First-principles data

| Compound | Space group | Case | Method | Result |
|---|---|---|---|---|
| TaMgO3 | Cmcm | - | LAK | density of states within about 0.2 eV of the Fermi level 0.132 states/eV per atom |
| GaMn2Nb | Fm-3m | at the lattice parameters of MoMn2Ga | r2SCAN | density of states within about 0.2 eV of the Fermi level 0.641 states/eV per atom; mean Fermi velocity 3.770 10⁵ m/s; spin polarisation near the Fermi level 2.34 %; shear modulus (Hill average) 62.21 GPa; Young's modulus (Hill average) 159.9 GPa; elastic constant C11 162.7 GPa |
| Ga2InLa6 | P-62m | - | vdW-DF3-opt1 | density of states within about 0.2 eV of the Fermi level 0.938 states/eV per atom |
| W2Au | C2/m | - | HISS | density of states within about 0.2 eV of the Fermi level 0.470 states/eV per atom |